Simulation summary

Formula; System; Functional; Remark; Initial-state O 1s binding-energy shift (relative to its element's mean in the defect-free film) [eV]; Initial-state O 1s binding-energy shift (relative to the same atom without the defect) [eV]
amorphous oxide with a metal composition of In:Ga:Zn = 1:2:1; "O atom (bonded to 1 In and 2 Ga; 2.97 Å from the defect) at an O vacancy (charge 0; the missing O was bonded to 1 In, 1 Ga and 1 Zn; nearest metals Ga at 1.7 Å, Zn at 1.7 Å, In at 2.9 Å, Ga at 3.1 Å and Ga at 3.2 Å)"; r2SCAN; "not checked against measurements; a learned potential made the glass; includes a lasting rearrangement of the glass; with the core hole its sign may differ"; 0.82; 0.25